Simulation summary

At the r²SCAN+U level, szomolnokite (FeSO4·H2O) (space group C2/c) (at 300 K) shows an upper cut-off frequency enclosing 50% of the integrated spectral thermal conductivity κ(ω) of 58 1/cm and an upper cut-off frequency enclosing 90% of the integrated spectral thermal conductivity κ(ω) of 187 1/cm. At the r2SCAN level, IrF3 (space group Fd-3m) shows a mean vibrational wavenumber of the Ir sublattice of 181 1/cm and a mean vibrational wavenumber of the F sublattice of 367 1/cm.